Computed values

GGA-PBEsol predicts that Zr incorporated on the Nb sublattice (Zr_{Nb}) in cubic NbVF6 (No. 225) (1-in-4 replacement) (remark: not the ground state) has a substitutional energy of -3.70 eV. r²SCAN predicts that tetragonal GdPt2Ge2 (No. 129) has a formation enthalpy of -0.93 eV/atom. AM05 gives Mg incorporated on the Na sublattice (MgNa) (next to 8 Na) in cubic ordered Na0.625Li0.375 (No. 229) (1-in-20 replacement) a density of states N(E) averaged over approximately E_F ± 0.4 eV of 0.510 states/eV per atom. HSE predicts that the (100) surface of RhAg2F8 (C2/m) (14.5 Å film) (remark: doubtful: the cells may be in different spin or electronic states, so their differences needn't come from the stated change) has a magnetization M of 0.17 μ_B/atom. GGA-PBEsol gives the (110) tetragonal V2MoCr surface (No. 123) (thickness t = 6.3 Å) a density of states N(E) averaged over approximately E_F ± 0.2 eV of 1.271 states/eV per atom. HSE predicts that NiAuAgIn2 (P3m1) has a density of states N(E) averaged over approximately E_F ± 0.4 eV of 0.391 states/eV per atom. r2SCAN+D3(BJ) predicts that InAlS3 (C2/m) has a m_e* of 0.30 m0. GGA-PBEsol gives MnFe2Pd3Ni3 (R32) a density of states N(E) averaged over approximately E_F ± 0.4 eV of 0.872 states/eV per atom, a spin polarization around the Fermi energy of -31.90 %, a max. atomic spin moment m_s of 3.455 μB and an enthalpy of mixing ΔH_mix from the P-6m2 end members FePdNi and MnPdNi of -8.448 meV atom⁻¹. GGA-PBEsol predicts that Pt incorporated on the Si sublattice (PtSi) in wurtz-stannite MgCu2SiSe4 (1-in-4 replacement) has a substitutional energy of 2.07 eV. Experimentally, TiSe2 (P-3m1) has a = 3.541, c = 5.986 Å (CdI2 type). r2SCAN+D3(BJ) predicts that 1T-titanium(IV) selenide (No. 164) has a unit cell dimension a of 3.534 angstrom and a length of lattice vector c of 6.046 angstrom. SevenNet-l3i5 (machine-learned potential) gives Pb incorporated on the Nb sublattice (PbNb) in monoclinic niobium tetratelluride (No. 15) (1-in-6 replacement) a substitutional energy of 1.36 eV. SOGGA11 predicts that rhombohedral Ba6Ga5O (No. 167) (remark: doubtful: the average over energy may be far from the value at the Fermi level itself, and can even change the other way) has a density of states N(E) averaged over approximately E_F ± 0.4 eV of 0.466 states/eV per atom. r2SCAN+SOC gives Ga incorporated on the Zn sublattice (GaZn) (next to 1 Ni and 2 Zn) in orthorhombic La2NiZn3 (No. 25) (1-in-12 replacement) a substitutional energy of -0.59 eV. GGA-PBEsol predicts that juangodoyite Na2CuC2O6 (P21/c) has a max. atomic spin moment m_s of 0.589 μB. GGA-PBEsol predicts that neutral Ar in an interstitial position (Ar_{i}) in tetragonal Sr2Rh4AgSn3 (No. 115) (30-atom host supercell, chemical potentials taken from the elemental phases) has an E_f of 4.56 eV. DFT-LDA gives Ba substituting for K (site 1 of 2) in K4Cu2PSb (Amm2) (1 in 16) a theoretical largest spacing between adjacent energy levels near the Fermi level of 0.972 eV and a theoretical electronic gap between occupied and empty levels of 0.000 eV. PBE0 predicts that tetragonal BaSr2Ti3O9 (No. 123) has a theoretical largest spacing between adjacent energy levels near the Fermi level of 3.975 eV and a theoretical electronic gap between occupied and empty levels of 3.975 eV. r2SCAN+D3(BJ) gives a neutral native Nb interstitial (Nb_{i}) in orthorhombic NbTe5 (No. 63) (supercell of 36 atoms) a max. displacement of host atoms of 1.146 angstrom. HSEsol gives Ga substituting for Co (site 2 of 3) in Co5Ni6Cu (Cmmm) (1 in 15) a max. atomic spin moment m_s of 2.291 μB. LDA+U predicts that trigonal Na3Ag3Mn3Te5S (No. 143) (two solute atoms far from each other) (remark: not the ground state) has a total magnetic moment per cell of 30 μB and a max. atomic spin moment m_s of 4.507 μB. vdW-DF-C09 gives orthorhombic Co2Pt2Cu5 (No. 44) (remark: doubtful: it includes the strain energy of another functional's geometry) a formation enthalpy of 0.02 eV/atom. HSE gives W incorporated on the vanadium sublattice (W_{V}) in zircon-type bismuth orthovanadate (1-in-6 replacement) a theoretical largest spacing between adjacent energy levels near the Fermi level of 2.787 eV, a theoretical electronic gap between occupied and empty levels of 0.000 eV, a total magnetic moment per cell of 1 μB and a max. atomic spin moment m_s of 0.504 μB. HISS gives the (110) surface of Rb2PdF3Br (Amm2) (5.4 Å film) (remark: doubtful: it includes the strain energy of another functional's geometry) a specific surface energy of 0.23 J m⁻². r²SCAN gives Ir incorporated on the Cu sublattice (IrCu) (site 1 of 2) in kesterite-type copper zinc tin selenide (1-in-10 replacement) a substitutional energy of 2.72 eV. HSE gives the (11-20) trigonal Eu2O2S surface (No. 164) (thickness t = 5.8 Å) an E_vac − E_VBM of 4.65 eV. r²SCAN predicts that the (010) orthorhombic Y2Ni2Ga surface (No. 71) (thickness t = 13.2 Å) has a nearest-neighbor distance averaged over all atoms of 2.570 angstrom, a slab thickness d between the centres of the outermost atoms of 12.42 angstrom and a minimum atomic pair distance r_min of 2.216 angstrom. MS0 predicts that Sb substituting for Se in HfPtS2Se2 (P-3m1) (1 in 8) has a total magnetic moment per cell of 1 μB and a max. atomic spin moment m_s of 0.296 μB. r²SCAN gives Te incorporated on the P sublattice (TeP) in tetragonal CaRuFeP2 (No. 119) (1-in-10 replacement) a unit cell dimension a of 3.953 angstrom, a length of lattice vector c of 10.28 angstrom, an average nearest-neighbor distance at the 4-coordinate dopant site of 2.511 angstrom and a volumetric strain based on volume per atom of 4.979 %. HSE03 gives the (10-10) hexagonal FePt5 surface (No. 189) (thickness t = 8.2 Å) (remark: doubtful: it includes the strain energy of another functional's geometry) a specific surface energy of 2.08 J m⁻². Measurements on CdS0.8Te0.2 (alloy, wurtzite, P63mc) find an optical gap of 2.0 eV (film, direct allowed transition, optical transmission). HSE12 predicts that Cd5S4Te (I-4m2) has a theoretical direct band gap of 1.710 eV. HSE gives a 2D slab of Ge6SnSe8 an E_vac − E_VBM of 5.79 eV. GGA-PBEsol gives the (010) surface of InAlSe2 (P-1) (5.0 Å film) a theoretical E_gap of 1.55 eV.